First-principles data

Pd2PtCu (P4/mmm)
functional: HSE06
formation energy: -0.10 eV per atom

HfZrSSe2Te (P1)
functional: PET-OMat-S (machine-learned potential)
remark: doubtful: it includes the strain energy of another functional's geometry
ΔE_mix vs. Pm Zr2SSe2Te and Pm Hf2SSe2Te: -0.089 meV per atom